PBEsol on HSE06 geometries predicts that the Zr-In pair (ZrHf–InHf) in baddeleyite-type hafnia (charge 0, spin 1/2, about C1 symmetry) has a net spin on all the Hf atoms of -0.03 electrons, a net spin on all the In atoms of 0.00 electrons, a net spin on all the O atoms of 1.02 electrons and a net spin on all the Zr atoms of 0.00 electrons.